Simulation summary

an O vacancy near the interface of amorphous HfO2 on amorphous Al2O3, 0.1 Å into the amorphous Al2O3 from interface 1, total charge +2, reaction: H in the O vacancy + H on a nearby anion → the vacancy + H2 / HISS (remark: one path at one site in one model; the vacancy has moved by the end; not checked against measurements) / reverse barrier: 1.43 eV / energy change of the reaction (products minus reactants): -0.91 eV
H/Si(110) at a coverage of one H on every top-layer Si atom, etch step (*Si)Si(OH)3 + HF(g) → *SiH + SiF(OH)3(g) (HF breaking the last Si-Si back bond; once the site has reacted with 2 H2O), 1.25 nm² slab model / r²SCAN+rVV10 (remark: this method missed its lab check on barriers; may include the relief of strain in an etched pit) / reverse activation energy relative to the adsorbed products: 4.29 eV
(0001)-oriented β-Si3N4 covered by NH2 and NH species at respective areal densities of 6.0 and 6.0 per nm², etch step (*N)2(*NH)SiCl + HF(g) → (*N)(*NH)SiClF + *NH (HF breaking the Si-N back bond (to *N)), 1.50 nm² slab model / r²SCAN+rVV10 (remark: this method missed its lab check on barriers; a higher saddle may lie on the way; the saddle covers only a later part of the step; the saddle covers only part of the step) / reverse barrier: 0.75 eV
a Si dangling bond (backed by two Si and one O) near the interface of HfO2 on Si(001), 0.6 Å into the Si from interface 2, the lower (001) face of Si against HfO2, total charge 0, reaction: among the atoms of Si-F + H2O, a step that breaks Si-F, Hf-O, O-Hf, Hf-O and O-H and forms Si-O, O-Hf, O-H, Hf-F and Hf-O / HISS (remark: one path at one site in one model; a more direct path may be much lower; an end point may not be fully relaxed; more than one step, with one saddle converged; the path dips below its end; the products have a lower arrangement; not checked against measurements) / reverse barrier: 0.59 eV
H-terminated AlN(0001)-(2×2) with N adatoms, reaction Mg(C5H5)2(g) + H* → MgC5H5* + C5H6(g) (exchange with a surface group; the molecule's C atom bonds to the surface group's H atom, and the rest of the molecule stays on the surface) at a surface N adatom, lateral cell area of 1.00 nm² / RPBE//r²SCAN+rVV10 (remark: not checked against measurements; a higher saddle may lie on the way; the saddle covers only a later part of the step; the saddle covers only part of the step) / reverse activation energy from the adsorbed products: 0.86 eV
bare α-Al2O3(1-102) slab, etch step *AlF2 + HF(g) → *AlF2-F + H (on 1 O), where F is shared with Al (HF splitting its H-F bond; once the site has reacted with 2 HF), 1.22 nm² slab model / rev-vdW-DF2//r²SCAN+rVV10 (remark: not checked against measurements; a barrierless path may exist; a higher saddle may lie on the way; the saddle covers only a later part of the step; the saddle covers only part of the step) / reverse barrier: 0.08 eV
near-interface Ge dangling-bond defect backed by one Ge and two Si at SiO2 on relaxed Si0.5Ge0.5(001), 0.5 Å into the Si0.5Ge0.5 from interface 2, total charge 0, reaction: Ge• + NH3 → Ge-NH2 + H / LC-ωPBE (remark: one path at one site in one model; the bonds that change differ from those named; the released atom ends up bonded, not free; not checked against measurements) / reverse barrier: 0.70 eV
(001) silicon with a SiO2 overlayer, Si dangling bond (backed by three Si, a model of the Pb1 centre) near the interface, 0.6 Å into the Si from interface 2, total charge 0, reaction: Si-H + H2S → Si-SH + H2 / HSE06 (remark: one path at one site in one model; not checked against measurements) / reverse barrier: 1.91 eV
Ge(111):Br with one Br per top Ge, etch step (*Ge)2GeBr2 + H2O(g) → (*Ge)GeBr2(OH) + *GeH (H2O breaking the Ge-Ge back bond; once the site has reacted with 1 Br2), A = 1.25 nm² per surface cell / RPBE//r²SCAN+rVV10 (remark: r2SCAN+rVV10 missed its lab check on barriers; a barrierless path may exist; a higher saddle may lie on the way; an adsorbed atom starts beneath the surface; includes the strain of a crowded layer; other bonds change too; the saddle covers only a later part of the step; the saddle covers only part of the step) / reverse barrier: 1.38 eV
clean GaAs(110), etch step *GaBr + Br2(g) → *GaBr-Br + Br (on 1 As), where Br is shared with Ga (Br2 splitting its Br-Br bond; once the site has reacted with 1 Br2), 1.35 nm² slab model / rev-vdW-DF2//r²SCAN+rVV10 (remark: not checked against measurements; a barrierless path may exist; a higher saddle may lie on the way; a lower path may exist; the molecule first splits at other atoms; the saddle covers only a later part of the step; the saddle covers only part of the step) / reverse barrier: 0.25 eV
wurtzite ZnO(10-10) fluorinated to 11.9 F nm⁻², etch step *ZnF + *O + HF(g) + HF(g) → *ZnF-F + *O-H + HF(g), where F is shared with Zn and Zn (HF splitting its H-F bond over ZnF and O, with a second HF as the proton's relay), initial-state d(Zn–O) = 1.88, 1.93, 1.99 Å, d(Zn–F) = 2.05 Å, 1.34 nm² surface cell / rev-vdW-DF2//r²SCAN+rVV10 (remark: not checked against measurements; a barrierless path may exist; a higher saddle may lie on the way; the saddle covers only a later part of the step; the saddle covers only part of the step; the saddle may be that of another motion; the surface is metastable, as it has a lower form) / reverse activation energy relative to the adsorbed products: -0.06 eV
rutile-structured SnO2 (110) surface without adsorbates, etch step CCl4(g) → CCl3 (near the surface, with no covalent bond to it) + Cl (on 1 Sn), where the CCl3 is held as a cation (CCl4 breaking its C-Cl bond), 1.29 nm² slab model / HSE06-D3(BJ)//r²SCAN+rVV10 (remark: not checked against measurements; sensitive to the slab's thickness; the product is barely a minimum) / reverse barrier: 0.00 eV
Ge3≡Ge• dangling bond near the GeO2/Ge(001) interface, 1.5 Å into the Ge from interface 2, total charge 0, reaction: Ge• + NH3 → Ge-NH2 + H / r²SCAN+rVV10 (remark: one path at one site in one model; the bonds that change differ from those named; the released atom ends up bonded, not free; an end point may not be fully relaxed; may include a change elsewhere in the stack; not checked against measurements) / reverse barrier: 1.04 eV
TMS-functionalized amorphous SiO2 with 2.1 O-TMS groups/nm² and 2.1 OH groups/nm², etch step (*O)3Si(OH) + HF(g) + H2O(g) → (*O)2SiF(OH) + *OH + H2O(g) (HF breaking the Si-O back bond, with H2O as the proton's relay), scission of the 1.61 Å bond at the Si with starting Si-O bonds of 1.60, 1.61, 1.62 and 1.65 Å, in-plane cell area 1.45 nm² / HSE06-D3(BJ)//r²SCAN+rVV10 (remark: r2SCAN+rVV10 missed its lab check on barriers; a higher saddle may lie on the way; a lower path may exist; one patch of a glass that a learned potential made; one site of one small amorphous model; the product is barely a minimum) / reverse activation energy relative to the adsorbed products: 0.04 eV
an O vacancy near the interface of amorphous HfO2 on amorphous SiO2 (model 2), 1.0 Å into the amorphous HfO2 from interface 1, total charge +2, reaction: H in the O vacancy + H on a nearby anion → the vacancy + H2 / r2SCAN (remark: one path at one site in one model; not checked against measurements) / reverse barrier: 0.12 eV
pristine InAs(110) surface, reaction Ti(NMe2)4 → Ti(NMe2)3* + NMe2* (dissociative adsorption), lateral cell area of 1.57 nm² / RPBE//r²SCAN+rVV10 (remark: r2SCAN+rVV10 missed its lab check on barriers; a higher saddle may lie on the way; the saddle covers only a later part of the step; the saddle covers only part of the step) / reverse barrier: 0.22 eV
near-interface Ge dangling-bond defect backed by one Ge and two Si at SiO2 on relaxed Si0.75Ge0.25(001), 0.9 Å into the Si0.75Ge0.25 from interface 1, total charge 0, reaction: Ge• + NH3 → Ge-NH2 + H / LC-ωPBE (remark: one path at one site in one model; the bonds that change differ from those named; the released atom ends up bonded, not free; not checked against measurements) / reverse barrier: 0.14 eV
monolayer WS2, etch step O3(g) → O (on 1 S) + O2 (near the surface, with no covalent bond to it) (O3 breaking its O-O bond), 1.39 nm² cell / r²SCAN+rVV10 (remark: not checked against measurements; a spin crossing wasn't calculated; its electronic state is in doubt) / reverse barrier: 2.75 eV
bare A face of InP(111) reconstructed with 2×2 periodicity, reaction GaCl3(g) → GaCl2* + Cl* (dissociative adsorption; GaCl2 goes to the P atom and Cl to the In atom) at two bonded surface atoms (bare In and bare P), lateral cell area of 1.80 nm² / ωB97M-V//r²SCAN+rVV10 (remark: r2SCAN+rVV10 missed its lab check on barriers; other bonds change too) / reverse barrier: 0.79 eV
clean AlAs(001)-c(4×4)β, reaction PH3(g) → PH2* + H* (dissociative adsorption) at the two atoms of one dimer (bare As and bare As), the dimer is the middle one of its block, 1.28 nm² cell / HSE06-D3(BJ)//r²SCAN+rVV10 (remark: r2SCAN+rVV10 missed its lab check on barriers; other bonds change too) / reverse barrier: 0.65 eV
bare GaN(10-10), etch step *GaCl + Cl2(g) → *GaCl-Cl + Cl (on 1 N), where Cl is shared with Ga (Cl2 splitting its Cl-Cl bond; once the site has reacted with 1 Cl2), 0.99 nm² cell / RPBE//r²SCAN+rVV10 (remark: not checked against measurements; a barrierless path may exist; a higher saddle may lie on the way; a lower path may exist; other bonds change too; the product is barely a minimum; the product isn't quite the equation's; the saddle covers only a later part of the step; the saddle covers only part of the step) / reverse barrier: 0.03 eV
clean Ge(001)-2×1, with its top layer of Si, reaction BH3(g) → BH2* + H* (dissociative adsorption) at the two atoms of one dimer (bare Si and bare Si), 2.56 nm² cell / rev-vdW-DF2//r²SCAN+rVV10 (remark: r2SCAN+rVV10 missed its lab check on barriers; a higher saddle may lie on the way; the saddle covers only a later part of the step; the saddle covers only part of the step) / reverse barrier: 0.03 eV
O-Hf3 dangling bond near the amorphous-HfO2/monolayer-WS2 heterointerface, 1.8 Å into the amorphous HfO2 from interface 1, total charge 0, reaction: O-H + H′2 → O-H′ + HH′ / RPBE (remark: one path at one site in one model; an end point may not be fully relaxed; more than one step, with one saddle converged; the path dips below its end; not checked against measurements) / reverse barrier: 1.08 eV
Si dangling bond bonded to three C atoms near the interface between nitrided SiO2 and the polar faces of 4H-SiC, 0.7 Å into the 4H-SiC from interface 1, the Si face, (0001), of 4H-SiC against nitrided SiO2, total charge 0, reaction: Si-F + H2O → Si-OH + HF / r²SCAN+rVV10 (remark: one path at one site in one model; an end point may not be fully relaxed; not checked against measurements) / reverse barrier: 1.47 eV
O vacancy near the o-Hf0.5Zr0.5O2(100)/a-SiO2 interface, 1.8 Å into the amorphous SiO2 from interface 1, total charge 0, reaction: Si-Si + HF → Si-F + H-Si / r²SCAN+rVV10 (remark: one path at one site in one model; an end point may not be fully relaxed; may include a change elsewhere in the stack; the path dips below its end; the products have a lower arrangement; not checked against measurements) / reverse barrier: 1.71 eV / energy change of the reaction (products minus reactants): -0.04 eV
O monovacancy near the interface of ZnO(11-20) capped with amorphous Al2O3, 2.3 Å into the ZnO from interface 1, total charge +2, reaction: H in the O vacancy + H on a nearby anion → the vacancy + H2 / HSE06 (remark: one path at one site in one model; the end was held apart, and is no minimum; the H2 is bound to the site; a doubtful saddle; no saddle lies above both ends; not checked against measurements) / reverse barrier: 0.00 eV
pristine NiO(100) surface, etch step SF4(g) → F (on 1 Ni) + SF3 (on 2 Ni and 1 O), with the surface's Ni-O parted (SF4 breaking its S-F bond), A = 1.38 nm² per surface cell / RPBE//r²SCAN+rVV10 (remark: not checked against measurements; no Hubbard U; the path starts from an adduct; the saddle covers only a later part of the step; the saddle covers only part of the step) / reverse barrier: 0.33 eV
amorphous Ta2O5 with 4.7 OH/nm², reaction O-H* + O-Zr(C5H5)(NMe2)2* → (O)2Zr(C5H5)(NMe2)* + HNMe2 (later ligand exchange; following O-H* + ZrCp(NMe2)3 → O-Zr(C5H5)(NMe2)2* + HNMe2; the grafted Zr is bonded to one O of the surface; one surface proton has also moved), lateral cell area of 1.27 nm² / RPBE//r²SCAN+rVV10 (remark: r2SCAN+rVV10 missed its lab check on barriers; a higher saddle may lie on the way; one patch of a glass that a learned potential made; the forward barrier counts from a state in which a bond has already changed; the saddle covers only a later part of the step; the saddle covers only part of the step; the saddle may be that of another motion; the starting surface has a lower form) / reverse activation energy from the adsorbed products: 0.07 eV
clean Co(0001), reaction MoCl5 → MoCl4* + Cl* (dissociative adsorption), lateral cell area of 0.84 nm² / RPBE//r²SCAN+rVV10 (remark: r2SCAN+rVV10 missed its lab check on barriers; a higher saddle may lie on the way; a lower path may exist; its electronic state is in doubt; the saddle covers only a later part of the step; the saddle covers only part of the step; the saddle may be that of another motion) / reverse barrier: 0.22 eV
pristine In0.5Ga0.5As(110) surface, etch step *GaBr2 + Br2(g) → *GaBr2-Br + Br (on 1 As), where Br is shared with In (Br2 splitting its Br-Br bond; once the site has reacted with 2 Br2), A = 1.46 nm² per surface cell / HSE06-D3(BJ)//r²SCAN+rVV10 (remark: not checked against measurements; a barrierless path may exist; a higher saddle may lie on the way; a lower path may exist; the alloy is an ordered stand-in; the reference surface relaxed to a lower form; the saddle covers only a later part of the step; the saddle covers only part of the step) / reverse barrier: 0.18 eV
(0001) surface of InN, hydrogen-terminated away from the reaction site, reaction Ga(C2H5)3(g) + NH2* → NH(Ga(C2H5)2)* + C2H6(g) (exchange with a surface group; the two bonds swap partners) at a surface In atom, three out of four top-layer atoms carry H, as does an In next to the site, 1.30 nm² simulation cell / RPBE//r²SCAN+rVV10 (remark: not checked against measurements; a higher saddle may lie on the way; a lower path may exist; the saddle covers only a later part of the step; the saddle covers only part of the step; the surface rearranged as it relaxed) / reverse activation energy from the adsorbed products: 0.89 eV
regular Si-O bond near the interface of HfO2/nitrided SiO2 on Si(001), 1.4 Å into the amorphous SiO2 from interface 2, the first interface of SiO2 with HfO2, total charge 0, reaction: Si-O + H2 → Si-H + H-O / HISS (remark: one path at one site in one model; an end point may not be fully relaxed; not checked against measurements) / reverse barrier: 0.61 eV